Computed values

With DFT (LDA), we obtain for NiRh2Sc (#123) a theoretical band-gap energy of 0.0 eV.
With DFT-HSE06, we obtain for WCu2Ag (P4/mmm) (on the lattice of WPd2Ag) a theoretical band-gap energy of 0.0 eV.
With WC, we obtain for CaMgS2 (#123) a theoretical band-gap energy of 2.1 eV.
With DD-r2SCANH, we obtain for CuAu-ordered InGaP2 (P-4m2) a theoretical band-gap energy of 1.8 eV. Experiment gives Ga0.5In0.5P (alloy, F-43m) a band gap of 1.9 eV (298 K, direct, disordered, lattice-matched to GaAs, spectroscopic ellipsometry).
Calculations on aluminum antimonide (shear strain of +1.5% between the [110] and [001] directions) with DFT-HSE06 yield a theoretical band-gap energy of 1.7 eV. When unstrained AlSb (F-43m) is measured, the band gap is 1.6 eV (300 K).
With GW (G0W0@r2SCAN), we obtain for Mg2CdZnO4 (Pmmm) a theoretical band-gap energy of 2.7 eV.
With DFT-HSE06, we obtain for Au2HgS3SiTe (#8) ((001) biaxial strain, ε = +0.75%) a theoretical band-gap energy of 1.0 eV.
With WC, we obtain for Ag3CaGe (#99) (constrained to the CaPd3Ge lattice) a theoretical band-gap energy of 0.0 eV.
Calculations on lanthanum oxytelluride (#139) (+2.25% strain along [110], no Poisson relaxation) with DFT-HSE06 yield a theoretical band-gap energy of 2.7 eV.
With evGW@r2SCAN, we obtain for Ca2Cl2HgO2 (#12) a theoretical band-gap energy of 6.6 eV.
Calculations on platinum(II) sulfide (#84) ((001) biaxial strain, ε = +0.75%) with HISS+SOC yield a theoretical band-gap energy of 1.9 eV. In the lab, unstrained PtS (tetragonal, B17, P42/mmc) shows an optical gap of 0.8 eV (polycrystal).
With mBJ, we obtain for xenotime YPO4 (I41/amd) a theoretical band-gap energy of 7.4 eV. As measured, it has a band gap of 8.1 eV.